Calculated properties

According to DFT-PBE, a neutral Ti vacancy defect (Vac<sub>Ti</sub>) in Ti<sub>2</sub>Cd (space group I4/mmm) (27-atom supercell) has a density of states within about 0.4 eV of the Fermi level of 0.925 states/eV per atom.
According to DFT-PBEsol, NbMoCo<sub>4</sub> (space group F-43m) has a density of states within about 0.4 eV of the Fermi level of 1.701 states/eV per atom.